DFT results

Q: What does DFT (PBEsol) give for Hf2ZrS6 (Cm) (+2% uniaxial strain along [100], other dimensions held) (remark: doubtful)?
A: The static dielectric constant κ is 38.1.

Task: estimate the DFT (PBEsol) result for hexagonal KCuSe (P63/mmc).
Answer: formation energy from the elements -0.67 eV atom⁻¹